Formula & Symmetry & Case & Functional & Remark & Base-10 logarithm of the solid solubility of argon at 100 °C in atoms per matrix atom & Base-10 logarithm of the solid solubility of argon at 400 °C in atoms per matrix atom & Base-10 logarithm of the solid solubility of argon at 800 °C in atoms per matrix atom \\
\hline
cubic palladium & #225 & vacancy-trapped argon, p(Ar) = 1 bar, vacancies in thermal equilibrium, compound formation neglected & PBEsol on rescaled r²SCAN geometries & not checked against measurements; run without spin, though r2SCAN would give the crystal moments & -72.4 & -43.1 & -29.4 \\